hydroxylated α-cristobalite SiO2(101) (single silanols, 4.9 OH/nm²), O atom (in C7H9O2Si; bonded to H and Si; accepting an H bond from O, donating an H bond to O) of the adsorbed product of the step O-SiPh(OMe)2* + H2O → O-SiPh(OH)(OMe)* + MeOH (earlier: SiPh(OMe)3 binds at O-H and loses OMe as MeOH), coverage 0.61 per nm² by PBEsol ΔSCF on r2SCAN+rVV10 geometries (remark: its lab check passed, but had no case like this; the product may have lower forms) => O 1s binding energy (referenced to the vacuum level of the adsorbate-free surface, calibrated to one measured line) 538.35 eV, E_B(O 1s) − E_B(substrate O 1s) 0.41 eV
the gas-phase dissociative electron attachment e⁻ + Rh(CO)(CNMe) → Rh(CNMe)⁻ + CO, CNMe: methyl isocyanide by PBE0-D3(BJ)//ωB97X-D3(BJ) (remark: not checked against measurements) => 0 K thermochemical limit for the reaction 1.20 eV